Simulation summary

* tetragonal Y$_{4}$ScSe$_{4}$ (I4/m): r2SCAN ΔE$_{f}$ -1.71 eV/atom
* Hf3Fe4Al (P4/mmm): r2SCAN elastic modulus c$_{11}$ 267 GPa, elastic modulus c$_{12}$ 108 GPa, elastic modulus c$_{13}$ 76.1 GPa, elastic modulus c$_{33}$ 318 GPa, elastic modulus c$_{44}$ 58.4 GPa, elastic modulus c$_{66}$ 89.4 GPa
* tetragonal Am$_{2}$Pd$_{3}$AuSi$_{4}$ (P$\bar{4}$m2): r2SCAN 5d-projected electron count per Au site in the occupied bands 9.5, occupied Au 5d band center relative to the Fermi level -5.60 eV, 3p-projected electron count per Si site in the occupied bands 2.8, occupied Si 3p band center relative to the Fermi level -3.48 eV
* monoclinic SrFe$_{3}$O(PO$_{4}$)$_{3}$ (P2$_{1}$/m): r²SCAN+U elastic modulus c$_{44}$ 37.7 GPa, elastic modulus c$_{55}$ 36.9 GPa, elastic modulus c$_{66}$ 52.3 GPa, elastic modulus c$_{15}$ -16.0 GPa, elastic modulus c$_{25}$ -6.1 GPa, elastic modulus c$_{35}$ 0.6 GPa
* monoclinic C$_{11}$H$_{11}$N$_{3}$ (C2): r²SCAN+rVV10 electron effective mass at 4° from c* 2.3 m0, conduction-band effective mass at 4° from the a axis 6.0 m0, effective electron mass in the b direction 13 m0
* Y5Sn3S (P63/mcm): r2SCAN Y-4d N(E$_{F}$) per eV per Y atom 0.74, Sn-5s N(E$_{F}$) per eV per Sn atom 0.005, Sn-5p N(E$_{F}$) per eV per Sn atom 0.057, S-3p N(E$_{F}$) per eV per S atom 0.042
* orthorhombic BaBi$_{2}$CuS$_{4}$ (Cmcm): r²SCAN+rVV10 size of the Bi NMR quadrupolar coupling C$_{Q}$ 479 MHz, maximum bismuth nuclear quadrupole resonance (NQR) frequency 79.8 MHz, copper electric field gradient (V$_{zz}$) -1.79 ×10²¹ V/m², electric field gradient asymmetry η at the copper nucleus 0.96, size of the Cu NMR quadrupolar coupling C$_{Q}$ 9.54 MHz, maximum copper nuclear quadrupole resonance (NQR) frequency 5.45 MHz
* tetragonal PuIn$_{2}$Bi (P4/mmm): r²SCAN+rVV10 largest local spin moment inside an integration sphere 5.35 μB
* Sr2MgNpO6 (P21/c): r²SCAN+U size of the Mg NMR quadrupolar coupling C$_{Q}$ 0.545 MHz, maximum magnesium nuclear quadrupole resonance (NQR) frequency 0.160 MHz
* tetragonal CaNiPdSi$_{2}$ (I$\bar{4}$m2): r2SCAN lightness (L*) 74, colour parameter a* 6, CIELAB b* 7, C* 9
* cubic BaSrInNbO$_{6}$ (F$\bar{4}$3m): r2SCAN pressure coefficient of the band gap dE_g/dP 22.8 meV/GPa, theoretical volumetric deformation potential of the energy gap -3.65 eV, theoretical a$_{V}$ (lowest direct gap) -3.74 eV, modulus of hydrostatic compression 160 GPa
* triclinic TlCd$_{2}$MnBr$_{8}$ (P$\bar{1}$): r²SCAN+U+rVV10 convex hull distance ΔE$_{hull}$ 122 meV/atom, D$_{calc}$ 5.07 g/cc, formation energy per atom including spin-orbit coupling -0.880 eV/atom
* Sc2CoNi (P4/mmm): r2SCAN G 59.8 GPa, Young's modulus 152 GPa, Poisson coefficient 0.27, D$_{calc}$ 5.53 g/cc, modulus of hydrostatic compression 109 GPa, universal anisotropy 0.02
* monoclinic Co$_{4}$BP$_{3}$ (Pm): r2SCAN elastic modulus c$_{44}$ 157 GPa, elastic modulus c$_{55}$ 157 GPa, elastic modulus c$_{66}$ 134 GPa, elastic modulus c$_{15}$ 9.2 GPa, elastic modulus c$_{25}$ 2.2 GPa, elastic modulus c$_{35}$ -2.8 GPa
* cubic ordered Hf$_{0.125}$Ti$_{0.875}$N (Fm$\bar{3}$m): r2SCAN G 193 GPa, Young's modulus 474 GPa, Poisson coefficient 0.23, D$_{calc}$ 6.64 g/cc, modulus of hydrostatic compression 291 GPa, universal anisotropy 0.13
* cubic Li$_{2}$Pt$_{3}$B (P4$_{3}$32): r2SCAN volume-normalized absorption cross section of a small nanosphere in water (400–700 nm) 19 μm²/μm³, volume-normalized absorption cross section of a small nanosphere in water (700–1350 nm) 4.6 μm²/μm³